DFT results

Q: What does DFT (r2SCAN) give for Nb2IrAu (P4/mmm, No. 123)?
A: The real dielectric function ε_1(633 nm) is -2.6 and the imaginary permittivity ε″ at 633 nm is 24.

Q: What does DFT (r2SCAN) give for Be3WN4 (Pmn21)?
A: The formation energy per atom is -0.98 eV atom⁻¹.

Task: estimate the DFT (r2SCAN) result for Y2CuAu4Al3 (P-4m2, No. 115).
Answer: D(E_F) 0.53 per eV per atom

Task: estimate the DFT (r2SCAN) result for AuAlSn (P4/nmm, No. 129) (remark: metallic, and in good metals electrons carry most of the heat).
Answer: B/G 4.66, compressional wave velocity 3.56 km s⁻¹, transverse speed of sound 1.46 km s⁻¹, Debye-averaged speed of sound 1.65 km s⁻¹, Debye characteristic temperature 177 K and minimum lattice thermal conductivity 0.47 W/(m K)

Q: What does r2SCAN+rVV10 give for La2H2ICl3 (P3m1, No. 156)?
A: The in-plane (ab) hole effective mass is 2.0 m_0.

Q: What does DFT (r2SCAN) give for Sr2Sn3O8 (P63mc)?
A: The in-plane (ab) hole effective mass is 6.7 m_0 and the effective mass of holes in the c direction is 16 m_0.

Task: estimate the DFT (r2SCAN) result for Y2RuAlC (P4/mmm).
Answer: ε_2 at 3 eV excluding the intraband (Drude) term 14 and ε_2 at 5 eV excluding the intraband (Drude) term 6.0

Q: What does DFT (r2SCAN) give for LaZrO2N (Pnma)?
A: The C11 is 251 GPa, the C12 is 144 GPa, the C13 is 124 GPa, the C22 is 322 GPa, the C23 is 132 GPa and the C33 is 275 GPa.

Task: estimate the DFT (r2SCAN) result for Cm (Fm-3m).
Answer: unscreened free-carrier plasma energy ħω_p 3.98 eV, plasmonic quality factor −ε_1/ε_2 at 633 nm 0.37, solar absorptivity of the opaque material 37 %, T_vis of a 10 nm film 22 % and average interband ε₂ between 800 and 2500 nm 38

Task: estimate the hybrid DFT (HSE06) result for NiFeO3 (R3, No. 146).
Answer: calculated min. direct gap 1.67 eV

Q: What does DFT (r2SCAN) give for GdFeO3-type BiRhO3?
A: The avg. Bader charge (Bi) is 2.00 e, the avg. Bader charge (Rh) is 1.31 e and the avg. Bader charge (O) is -1.10 e.

Q: What does r2SCAN+rVV10 give for Sc2GeSe4 (Fd-3m)?
A: The CBM effective mass is 0.66 m_0.

Task: estimate the DFT (r2SCAN) result for LiTaSe3 (C2, No. 5).
Answer: per-atom electron population of the occupied Ta(5d) states 3.6, per-atom electron population of the occupied Se(4p) states 4.6 and VBM-referenced center of mass of the occupied Se 4p partial DOS -2.30 eV

Task: estimate the r2SCAN+rVV10 result for TlSrPuCl6 (P-31c).
Answer: energy separation to the next valence band of the same spin 0.00 eV and depth of the opposite-spin valence-band top below the VBM 1.58 eV

Q: What does DFT (r2SCAN) give for Mg6Ni16Si7 (Fm-3m)?
A: The formation energy per atom is -0.53 eV atom⁻¹.

Task: estimate the DFT (r2SCAN) result for Cr23C6-type Co23B6.
Answer: real dielectric function ε_1(633 nm) -5.4 and imaginary permittivity ε″ at 633 nm 23

Task: estimate the r2SCAN+rVV10 result for Eu2SeBr2 (P-3m1).
Answer: CBM effective mass 0.47 m_0

Task: estimate the DFT (r2SCAN) result for CsNa2HgF6 (C2/m).
Answer: electron density-of-states effective mass 36 m_0, conduction-band effective DOS at 300 K 5.4e+21 cm⁻³, energy offset of the next same-spin conduction band 3.79 eV, hole effective mass 9.0 m_0, hole density-of-states effective mass 19 m_0 and valence-band effective DOS at 300 K 2.1e+21 cm⁻³

Q: What does DFT (r2SCAN) give for Ba4IrAg (C2/c, No. 15)?
A: The nearest-neighbour bond length d(Ba–Ir) is 2.90 Å and the nearest-neighbour bond length d(Ba–Ag) is 3.39 Å.

Task: estimate the DFT (r2SCAN) result for LaPd3Al5 (Cmcm, No. 63).
Answer: L* 77, CIELAB a* 5, colour coordinate b* 9 and chroma (C*_ab) 11

Task: estimate the DFT (r2SCAN) result for NiCu4Au (C2/m, No. 12).
Answer: real dielectric function ε_1(633 nm) -12 and imaginary permittivity ε″ at 633 nm 17

Task: estimate the DFT (r2SCAN) result for Ba3Pt3Zn8 (Immm, No. 71).
Answer: σ_abs/V for a small spherical nanoparticle in water at λ = 400–700 nm 24 μm²/μm³ and σ_abs/V for a small spherical nanoparticle in water at λ = 700–1350 nm 6.3 μm²/μm³

Task: estimate the r2SCAN shifted to the HSE06 gap result for YIn(PO4)2 (I-4m2).
Answer: index of refraction at 589 nm for light polarized perpendicular to the c-axis 1.74 and RI at 589 nm (along c) 1.81

Task: estimate the DFT (r2SCAN) result for Zr2Pt2Al (P4/mbm, No. 127).
Answer: σ_abs/V for a small spherical nanoparticle in water at λ = 400–700 nm 14 μm²/μm³ and σ_abs/V for a small spherical nanoparticle in water at λ = 700–1350 nm 4.5 μm²/μm³

Q: What does DFT (r2SCAN) give for Cs2AuIF8 (Immm, No. 71)?
A: The C11 is 29.0 GPa, the C12 is 7.9 GPa, the C13 is 15.8 GPa, the C22 is 39.0 GPa, the C23 is 19.5 GPa and the C33 is 51.6 GPa.

Task: estimate the DFT (r2SCAN) result for Cu14ZnSi (Amm2, No. 38).
Answer: ρ × λ (worst axis) 10.8 ×10⁻¹⁶ Ω m²

Task: estimate the r2SCAN+rVV10 result for Y6AuBr10 (P-1, No. 2).
Answer: mean Y Bader volume 16.2 Å^3, mean Au Bader volume 39.3 Å^3 and mean Br Bader volume 37.9 Å^3

Task: estimate the r2SCAN+rVV10 result for Ba2As3 (P21/c, No. 14).
Answer: E(VB) − E(VB−1) 0.00 eV

Task: estimate the DFT (r2SCAN) result for Tb5Mg24 (I-43m, No. 217).
Answer: reflectance at 450 nm 70 %, reflectance at 550 nm 68 %, reflectance at 633 nm 74 % and reflectance at 650 nm 74 %

Q: What does r2SCAN+rVV10 give for Y4SbTe3 (Pm-3m)?
A: The ε_2 at 3 eV excluding the intraband (Drude) term is 5.2 and the ε_2 at 5 eV excluding the intraband (Drude) term is 8.8.

Task: estimate the DFT (r2SCAN) result for La4IrPd (C2/c, No. 15).
Answer: Fermi-level DOS including spin-orbit effects 1.03 per eV per atom

Q: What does r2SCAN+rVV10 give for Na3TlBi2Se6 (C2/m, No. 12)?
A: The nearest-neighbour bond length d(Tl–Se) is 2.87 Å, the nearest-neighbour bond length d(Bi–Se) is 2.94 Å and the nearest-neighbour bond length d(Na–Se) is 2.98 Å.